Computed values

With r²SCAN, we obtain for indium diffusion via vacancies in trigonal Ta2C in P-3m1 (replacing tantalum, with a tantalum-site vacancy as its partner) a magnetic moment of In in the lowest-energy state of 0 μB, a relaxation volume in the lowest-energy state of 0.8 Å^3, a nearest indium-carbon separation in the lowest-energy state of 2.49 Å and a nearest indium-tantalum separation in the lowest-energy state of 2.85 Å.